1. CoAl [Pm-3m], free-standing 0.41 nm thick (111) film, 5 atomic layers, both faces Al-terminated: RPBE on rescaled PBEsol geometries (remark: this method missed its lab check on elements' work functions) Φ 4.48 eV
2. amorphous InGaZnO4 (cooled at 3 K/ps), O atom (bonded to 4 In at 2.11 to 2.20 Å), defect-free, quenched sample 4: r2SCAN with semicore states (remark: such values missed their lab check; a learned potential made the glass) nuclear quadrupole coupling constant C_Q of ¹⁷O -1.40 MHz
3. α-AlF3(01-12) at its fivefold-coordinated site, ligand transfer F* + GaCl3 → Cl* + GaFCl2, which hands Cl to a top Al atom (originally bonded to 5 F), 1.92 nm² cell: rev-vdW-DF2//r2SCAN+rVV10 (remark: not checked against measurements) ΔE_ads before reaction (negative if bound) -1.42 eV
4. ZrO2:Tm (18.8 cat%) in the monoclinic P21/c phase with compensating V_O on 4.69% of sites, stress-free, one quasi-random Zr26Tm6O61 cell: LDA (remark: the monoclinic phase is strongly distorted) mean static relative permittivity at constant strain 19.6, smallest principal static relative permittivity, strain-clamped 17.8, intermediate principal low-frequency dielectric constant at constant strain, ionic plus electronic 19.5, largest principal static dielectric constant at fixed strain 21.4
5. T-phase (P42/nmc) HfO2 (110) film with 8 layers of metal ions and vacuum on both sides, indexed on a 3.6 × 3.6 × 5.2 Å cell, with 2 × (O replaced by 2 F) on each face per 26 Å² cell: LDA on r2SCAN+rVV10 geometries (remark: not checked against measurements; it may have no barrier to the lower form; only metastable) surface energy σ (mean of both faces, relative to the crystal and free HF and H2O at 0 K) -1.53 J m-2, E_form referenced to monoclinic P21/c bulk and free molecular HF and H2O at 0 K -196.3 meV per cation, formation energy of the F-substituted slab from the clean slab and HF with loss of H2O, per O replaced by 2 F (negative if favourable) -2.986 eV, magnitude of the vacuum potential step across the slab 0.03 eV
6. amorphous Si3N4 with surface densities of 4.3 NH2 and 4.3 NH per nm², full inhibitor layer of CF3C2H4SH (bound by CF3C2H4SH + NH2* → C3H4SF3* + NH3), 1.16 nm² cell, 3.4 molecules per nm²: r2SCAN+rVV10 (remark: one patch of a glass that a learned potential made; the slab has a lower form; this layer may not form) mean surface-adsorbate S-Si bond length 2.15 Å, average Bader partial charge of the largest surface-bound fragment of a molecule -0.72 e, change in surface dipole moment per simulation cell from the uninhibited surface (positive when its positive end faces outward) -1.11 e Å
7. the reaction CH2CHCHCO* + O* → CHCHCHCO* + OH* on Rh(111): harmonic transition-state theory on RPBE//rev-vdW-DF2 log10 of the forward rate constant in s⁻¹ at 200 °C, per site at unit coverages -3.3, log10 of the forward rate constant in s⁻¹ at 300 °C, per site at unit coverages -0.4, log10 of the forward rate constant in s⁻¹ at 400 °C, per site at unit coverages 1.6, common logarithm of the rate constant of the back reaction in s⁻¹ per site, at 300 °C and unit coverages 2.7
8. gaseous La(vinyl)Cl2⁻, doublet, anion of: dichloro(vinyl)lanthanum: ωB97X-D3(BJ) Hirshfeld charge on La 0.26 e, sum of Hirshfeld atomic charges over the vinyl group -0.40 e, q_Hirshfeld per Cl atom -0.43 e, integrated spin density on the La atom (Hirshfeld partitioning) 0.90, vinyl ligand spin population (Hirshfeld analysis) 0.07, Hirshfeld spin population ρ_spin of each Cl 0.01